rev-vdW-DF2 predicts that an ultrathin sheet of Bi2SeTe2 (bilayer, 0° twist, Te atop Te) (remark: doubtful) has an electron affinity of 5.35 eV.